The Ga knock-on in Ga1 N1 in #186 (wz structure, 4 N nearest neighbours, 192 atoms at 0 K, kick direction [0.78 0.11 -0.89 -1], angular offset 52° from a neighbour bond, impact parameter 1.1 Å relative to the Ga atom 4.4 Å along the path) was studied in r2SCAN molecular dynamics (remark: not checked against measurements), where its stored energy E_stored of the relaxed displacement damage from a primary knock-on atom of 29.7 eV equals 11.37 eV.